Nb2Cu3Al (P63/mmc), (10-10) surface, 12.8 Å film | DFT-HSE06 | net magnetic moment μ 0.13 Bohr magnetons per atom
Mn3Pt2Ni5 (No. 47) | DFT (LDA) | net magnetic moment μ 1.28 Bohr magnetons per atom
La3FeC3 (Cmcm), (001) surface, 10.9 Å film | HSE12s | net magnetic moment μ 0.32 Bohr magnetons per atom
Fe2Pd8Sb (No. 12) | DFT-HSE06 | net magnetic moment μ 0.77 Bohr magnetons per atom
LaCrS3 (No. 62), (010) facet, 5.7 Å thick film | DFT-r2SCAN | net magnetic moment μ 0.60 Bohr magnetons per atom
D019 Co3Pt, (0001) facet, 4.1 Å thick film | DFT-HSE06 | net magnetic moment μ 1.71 Bohr magnetons per atom
Ti2Pd2Sn (No. 166), (10-11) facet, 3.7 Å thick film | DFT-HSE06 | net magnetic moment μ 0.46 Bohr magnetons per atom
Mg3MnO4 (I4/mmm), (100) surface, 6.4 Å film | DFT-HSE06 (remark: not the ground state) | net magnetic moment μ 0.62 Bohr magnetons per atom
Fe2Pd3Au (No. 123), (110) facet, 3.9 Å thick film | DFT-HSE06 | net magnetic moment μ 1.31 Bohr magnetons per atom
Cs4NiO4 (No. 12) | DFT-r2SCAN | net magnetic moment μ 0.22 Bohr magnetons per atom
Mg3Y3Zn2Al, film with its surfaces parallel to the (10-10) planes, around 13 Å in thickness, indices relative to the ordered structure's axes, outermost Y exchanged for Gd | DFT-PBEsol | net magnetic moment μ 0.91 Bohr magnetons per atom
TbScGe (No. 139), (100) facet, 8.4 Å thick film | DFT-PBEsol | net magnetic moment μ 2.17 Bohr magnetons per atom